Computed values

## arsenic(III) selenide (C2/m, #12), Y_As, 4i Wyckoff site, 6 Se neighbours, mean distance 2.68 Å, chemical potentials set to the elemental phases
r2SCAN+rVV10 with HSE06 band edges results
remark: not checked against measurements
formation energy ΔE_f with the Fermi level at the center of the bandgap: -4.79 eV
favoured charge state with the Fermi energy at the middle of the band gap: 0.00 e

## indium(III) nitride, Ta_In, chemical potentials referenced to the elemental phases
DFT-HSE06 results
remark: an unsure finite-size correction; a hybrid suits this metal reservoir poorly; not checked against measurements
formation energy ΔE_f with the Fermi level at the center of the bandgap: -5.05 eV
favoured charge state with the Fermi energy at the middle of the band gap: 2 e
formation energy E_f of the defect with charge +2 for a Fermi level at the top of the valence band: -5.73 eV

## zinc-blende BP (F-43m), Zn on B's site, with the pure elements as reservoirs
rev-vdW-DF2 with HSE06 band edges results
remark: not checked against measurements
formation energy ΔE_f with the Fermi level at the center of the bandgap: 2.78 eV
favoured charge state with the Fermi energy at the middle of the band gap: -1 e

## Pb2ZrTiO6 (R3m), P on Ti's site, with the pure elements as reservoirs
r2SCAN with HSE06 band edges results
remark: not checked against measurements
formation energy ΔE_f with the Fermi level at the center of the bandgap: 4.88 eV
favoured charge state with the Fermi energy at the middle of the band gap: 1 e